Calculated properties

Within r²SCAN, Fe at the Zn position in CdZnO2 (Pmn21, orthorhombic) (1 in 8) (remark: doubtful: the moment doesn't fit the electron count, so bands are partly filled on this k-mesh) is found to have a M_tot per cell of 4.963 Bohr magnetons and a largest local spin magnetic moment μ_spin of 3.663 Bohr magnetons.

Within PBEsol, Cl at the N position (next to 4 Hf and 2 Zr) in HfZrN2 (Pmma, orthorhombic) (1 in 16) is found to have a ΔE_sub of 4.2 eV.

Within HSEsol, Sb at the Si position (site 2 of 4) in Si6CGe5 (Pmm2, orthorhombic) (1 in 12) (remark: doubtful) is found to have a M_tot per cell of 0.000 Bohr magnetons and a largest local spin magnetic moment μ_spin of 0.000 Bohr magnetons.

Within PBE, L12 MnNi3 is found to have a net magnetic moment μ of 1.2 μ_B/atom. In experiments on it, the saturation moment per atom is 1.1 μB (Cu3Au type, 0 K, ordered).

Cd5S2Se2Te (I-4m2, tetragonal) was studied in PBEsol, where its bulk modulus K equals 53 GPa.

The (001) surface plane of rutile (TiO2) (7.4 Å film) was studied in PBEsol, where its electron affinity (EA) equals 4.2 eV. Measurements on TiO2 (rutile, P42/mnm) find an electron affinity of 4 eV (single crystal, derived from Au barrier height, assuming effective mass 9 m0, Au Schottky barrier).

Pb4SnSe4Te(11-20) (R3m, rhombohedral) (8.7 Å film) was studied in PBEsol, where its average nearest-neighbor distance equals 2.848 Å, its z_max − z_min of the slab's atomic positions equals 6.855 Å and its minimum interatomic distance equals 2.755 Å.

Within LDA, a sheet of CoSe (P4/nmm) (3 layers) is found to have a work function of 4.0 eV.

W2NbS4Se2 (Cm) was studied in PBE+D3(BJ), where its DOS within ~0.4 eV of E_F equals 0.308 states/eV per atom.

Within PBE, TiSi(010) (Cmmm, orthorhombic) (6.3 Å film) is found to have a surface energy γ of 1.1 J m-2.

Within PBEsol, a (110) thin film of TaC (about 9 Å thick) is found to have a DOS within ~0.2 eV of E_F of 0.379 states/eV per atom.

A (110) thin film of ScSe (about 12 Å thick, with S for the outermost Se) was studied in LDA, where its work function equals 3.2 eV.

Within PBEsol+D3, zinc blende GaN(110) (9.5 Å film) is found to have a calculated band-gap energy of 1.7 eV. When bulk GaN (sphalerite, F-43m) is measured, the band gap is 3.27 eV.

Within PBE, Na2Au3(100) (Immm, orthorhombic) (9.5 Å film) is found to have a surface energy γ of 0.5 J m-2.

Within PBE+D3, As substituting for S (site 2 of 3) in Ga4SeS3 (P3m1) (1 in 12) (remark: doubtful) is found to have a M_tot per cell of 0.222 Bohr magnetons and a largest local spin magnetic moment μ_spin of 0.039 Bohr magnetons.

Within PBE+D3(BJ), Si substituting for Ga in InGaSe2 (P-3m1) (under -1.2% of biaxial strain in the (0001) plane, 1 in 8) is found to have a unit cell dimension a of 3.847 Å, a c of 16.46 Å, a mean dopant–neighbour distance over the 4 closest atoms of 2.448 Å and a ΔV/V (per-atom volumes) of -0.728 %.